Calculated properties

Cu2Y in Imma was studied in linear response in PBEsol, where its electron-phonon coupling λ equals 0.38.

Lu2O6W in P2/c (temperature: 300) was studied in Boltzmann equation in the hybrid HSE06, where its mean lattice thermal conductivity at 300 K by the Boltzmann equation in HSE06 equals 4.51 W/(m K), its lattice thermal conductivity in its worst direction at 300 K by the Boltzmann equation in HSE06 equals 3.74 W/(m K), its ratio of the best direction's lattice thermal conductivity to the worst's at 300 K by the Boltzmann equation in HSE06 equals 1.35, its mean width of the phonons, as a share of their frequency, at 300 K by the Boltzmann equation in HSE06 equals 2.11 % and its share of the lattice thermal conductivity that is tunnelling between modes at 300 K by the Boltzmann equation in HSE06 equals 11.04 %.

Within r2SCAN+rVV10, the (221) AuSc surface in Pm-3m is found to have a surface energy of 1.56 J/m2.

As2Cs2Si in Ibam was studied in r2SCAN, where its bulk modulus equals 18 GPa.

NbW3 in Fm-3m was studied in r2SCAN, where its volume equals 16.3 Å³/atom.

Within G₀W₀@r2SCAN, AgTe3 in Im-3m is found to have an inelastic mean free path of electrons at 5 eV by G0W0 of 3.8 nm, a lifetime of holes at 2 eV by G0W0 of 4.3 fs and an inelastic mean free path of holes at 2 eV by G0W0 of 4.2 nm.

Within r2SCAN, corundum-type Ti2O3 in R-3c (wavelength: 1000, thickness: 10) (remark: only rough, in a semimetal) is found to have a ratio of the second-greatest to the greatest of the three principal plasma energies of 1.

Within Meep, on r2SCAN, CNTa2 in P4/mmm is found to have a wire grid's extinction ratio at 365 nm of 11.6 dB and a wire grid's transmittance at 365 nm of 56 %.